DFT results

| Compound | System | Theory | Remark | Interaction energy at a separation of 1.3 Å [eV] | Interaction energy at a separation of 1.4 Å [eV] | Interaction energy at a separation of 1.5 Å [eV] | Interaction energy at a separation of 1.6 Å [eV] | Interaction energy at a separation of 1.8 Å [eV] | Interaction energy at a separation of 2 Å [eV] |
|---|---|---|---|---|---|---|---|---|---|
| Ni–I pair (neutral atoms, isolated) | lowest-energy state found, with respect to the isolated atoms | scalar-relativistic ωB97M-V | not checked against measurements | 38.56 | 23.83 | 14.29 | 8.029 | 1.186 | -1.810 |